DFT results

Crystal & Space group & Method & Lightness (L*) & Color coordinate a* & b* value & Chroma C* \\
\hline
In$_{15}$Mg$_{4}$La & P4/mmm & r2SCAN meta-GGA & 94 & 0.00 & 1 & 1 \\
MgZr2Al & P4/mmm & r2SCAN meta-GGA & 78 & 3 & -1 & 3 \\
CuPtCo & P4/nmm & r2SCAN meta-GGA & 86 & -1 & 4 & 4 \\
LaThNi2 & P21/m & r2SCAN meta-GGA & 80 & -1 & 1 & 2 \\
AlNi$_{3}$Sc$_{3}$ & Cmcm & r2SCAN meta-GGA & 76 & 1 & 0.00 & 1 \\
AlCo$_{2}$Sc & P4/mmm & r2SCAN meta-GGA & 77 & -2 & 5 & 6 \\
ZnPd$_{6}$Mg$_{5}$ & Immm & r2SCAN meta-GGA & 82 & 2 & 9 & 9 \\
ZnCo$_{2}$ & I4/mmm & r2SCAN meta-GGA & 81 & -3 & 5 & 6 \\
Pt$_{2}$FeHf & P4/mmm & r2SCAN meta-GGA & 79 & 1 & 0.00 & 1 \\
Hf4GaAsN2 & P-6m2 & r2SCAN meta-GGA & 77 & 3 & -4 & 5 \\
Ni$_{3}$Y$_{4}$Ge$_{8}$ & Pmm2 & r2SCAN meta-GGA & 76 & 0.00 & 2 & 2 \\
CrMo$_{3}$W$_{4}$ & P4/mmm & r2SCAN meta-GGA & 79 & 0.00 & -2 & 2 \\
Ga$_{2}$AgSrGe & Imm2 & r2SCAN meta-GGA & 80 & -5 & -1 & 5 \\
AlZrSc$_{2}$ & I4/mmm & r2SCAN meta-GGA & 81 & -8 & 8 & 11 \\
Hf3CTe & Cmcm & r2SCAN meta-GGA & 75 & -1 & 8 & 8 \\
Y2CoGe3 & Cm & r2SCAN meta-GGA & 77 & 0.00 & 3 & 3 \\
Sr2MgPt4Ga3 & P-4m2 & r2SCAN meta-GGA & 82 & -2 & 9 & 9 \\
RuFe$_{4}$Nb & F-43m & r2SCAN meta-GGA & 83 & -3 & 3 & 4 \\
Ga$_{3}$Zn$_{2}$Sc$_{2}$ & Cmcm & r2SCAN meta-GGA & 80 & -1 & 3 & 3 \\
Ir$_{3}$Rh & Cmmm & r2SCAN meta-GGA & 90 & 0.00 & 0.00 & 0.00 \\
InNi$_{21}$B$_{20}$ & Pm-3m & r2SCAN meta-GGA & 72 & 4 & 2 & 4 \\
BiOTeSe$_{2}$ & P4/nmm & r2SCAN meta-GGA & 76 & 1 & 3 & 3 \\
Sc6GaAl & P4/mmm & r2SCAN meta-GGA & 79 & 0.00 & 15 & 15 \\
TaMn2B4 & Immm & r2SCAN meta-GGA & 79 & 0.00 & 5 & 5 \\